Formula & Symmetry & Case & Functional & Net spin on all the C atoms [electrons] & Net spin on all the H atoms [electrons] & Net spin on all the Si atoms [electrons] \\
\hline
3C-SiC & F-43m & vacancy of C next to interstitial H, 3C polytype, charge 0, spin 1/2, about C2v symmetry & HSE06 hybrid DFT & 0.26 & 0.16 & 0.58 \\